Computed values

[ωB97M-V/SMD//B3LYP-D4] the aqueous cleavage of the Si-N bond of Si(NH2)2F-NHSiH3 (a cluster model of silicon nitride) by water, 6 further explicit waters, in pure water, associative path (remark: this method missed its lab check; ωB97M-V's Si-N barriers are far below those from measured etch rates): gas-phase electronic contribution to the activation free energy at 25 °C = -2.6 kJ/mol, continuum solvation term of the activation Gibbs energy ΔG‡ at 25 °C = -7.7 kJ/mol, ZPE part of the Gibbs barrier (25 °C) = 13.6 kJ/mol, thermal enthalpy contribution to the Gibbs free energy of activation at 25 °C = -7.4 kJ/mol, ΔG‡ − ΔH‡ at 25 °C (entropic term, −TΔS‡) = 63.8 kJ/mol
[ωB97M-V/SMD//B3LYP-D4] neutral aqueous hydrolysis of Ga(OH)2(H2O)–NH2 (a cluster mimicking GaN) at the Ga–N bond, extra explicit H2O: 3, medium: pure water, reaction: hydrolysis (remark: this method missed its lab check; the metal has fewer neighbors than in many solids, so may react far more easily than its film; the metal may hold too few waters; ωB97M-V's barriers on metals are below measured ones): gas-phase electronic contribution to the activation free energy at 25 °C = -68.3 kJ/mol, continuum solvation term of the activation Gibbs energy ΔG‡ at 25 °C = 69.3 kJ/mol, ZPE part of the Gibbs barrier (25 °C) = 3.3 kJ/mol, thermal enthalpy contribution to the Gibbs free energy of activation at 25 °C = -1.0 kJ/mol, ΔG‡ − ΔH‡ at 25 °C (entropic term, −TΔS‡) = 45.2 kJ/mol